Calculated properties

Formula, Symmetry, System, Method, Minimum Sc–C interatomic distance in charge state 0 [Å], Sc dopant offset from the lattice site at q = 0 [Å]
4H-SiC, P63mc, "Sc on C's site, on the 2b site with 4 Si neighbours at a mean 1.88 Å", r2SCAN, 2.22, 1.46